Calculated properties

optB88-vdW on rev-vdW-DF2 geometries gives an ordered monolayer of the carboxylic acid C13H10O2 (R-COOH → RCOO* + ½ H2, R = biphenyl-4-yl) on clean (110) facet of NiAl (3.46 molecules per nm², 2 per cell) (remark: not checked against measurements) a reaction energy per molecule (from the uncoated surface and the gas, negative if favourable) of -2.47 eV.
r2SCAN+rVV10 on rev-vdW-DF2 geometries predicts that an ordered monolayer of the phosphonic acid C11H26NO3P (R-PO(OH)2 → RPO3H* + ½ H2, R = 11-aminoundecyl) on bare Ag(111) (3.97 molecules per nm², 2 per cell) (remark: not checked against measurements) has a reaction energy per molecule (from the uncoated surface and the gas, negative if favourable) of -2.35 eV and a work function of the uncoated surface of 4.55 eV.
optB88-vdW on rev-vdW-DF2 geometries predicts that an ordered monolayer of the alcohol C4H10O (R-OH → RO* + ½ H2, R = butyl) on clean (100) facet of TiN (3.2 molecules per nm², 2 per cell) (remark: not checked against measurements) has a reaction energy per molecule (from the uncoated surface and the gas, negative if favourable) of -1.88 eV.
r2SCAN+rVV10 on rev-vdW-DF2 geometries gives an ordered monolayer of the carboxylic acid C12H25NO2 (R-COOH → RCOO* + H*, R = 11-aminoundecyl, H* on a surface anion) on unpassivated (10-10) face of wurtzite ZnO (2.98 molecules per nm², 1 per cell) (remark: not checked against measurements) a reaction energy per molecule (from the uncoated surface and the gas, negative if favourable) of -3.44 eV.
BEEF-vdW on rev-vdW-DF2 geometries predicts that an ordered monolayer of the thiol C12H23F3S (R-SH → RS* + H*, R = 12,12,12-trifluorododecyl, H* on a surface anion) on bare SnO₂(110) in the rutile structure (3.11 molecules per nm², 2 per cell) (remark: not checked against measurements; sensitive to the slab's thickness) has a reaction energy per molecule (from the uncoated surface and the gas, negative if favourable) of -2.13 eV.
r2SCAN+rVV10 on rev-vdW-DF2 geometries gives an ordered monolayer of the carboxylic acid C13H10O2 (R-COOH → RCOO* + ½ H2, R = biphenyl-4-yl) on pristine Al(111) (4.84 molecules per nm², 2 per cell) (remark: not checked against measurements; a thicker slab binds a little more weakly) a reaction energy per molecule (from the uncoated surface and the gas, negative if favourable) of -2.54 eV.
r2SCAN+rVV10 on rev-vdW-DF2 geometries predicts that an ordered monolayer of the carboxylic acid C13H26O2 (R-COOH → RCOO* + ½ H2, R = dodecyl) on pristine Ru(10-10) (4.36 molecules per nm², 1 per cell) (remark: not checked against measurements) has a reaction energy per molecule (from the uncoated surface and the gas, negative if favourable) of -2.94 eV and a work function of the uncoated surface of 4.83 eV.
BEEF-vdW on rev-vdW-DF2 geometries gives an ordered monolayer of the amine C10H6F17N (R-NH2 → RNH2*, R = 1H,1H,2H,2H-perfluorodecyl) on clean (110) facet of RuAl (2.66 molecules per nm², 1 per cell) (remark: not checked against measurements; r2SCAN+rVV10's magnetism here may be an artefact) a reaction energy per molecule (from the uncoated surface and the gas, negative if favourable) of -1.59 eV and a work function of the uncoated surface of 4.91 eV.